Calculated properties

[HSE06+D3] P2Te3 [No. 166]: calculated density = 6.22 g/cm^3, energy above the lowest-energy combination of other phases = 178 meV/atom
[r²SCAN] Ti2NbPd [P4/mmm], (110) surface: vacuum work function = 4.2 eV
[r²SCAN] InSr2Zn2 [No. 15], (11-1) slab: γ_surf = 0.7 J/m²
[r2SCAN+rVV10] titanium trisulfide (TiS3) [No. 11]: E_exfol = 22.2 meV/Å^2